DFT results

compound, symmetry, system, functional, total magnetic moment per atom [μ_B/atom]
EuIr9P5, P63/mmc, -, PBE+U, 0.47
Mn3CoSi4, R3, "-3% uniaxial strain along [0001], other dimensions held", GGA-PBE, 0.21
GdRuSn4, I4/mcm, -, PBE+U, 0.00
Rb3KMn2F12, P-4m2, -, PBE+U, 0.33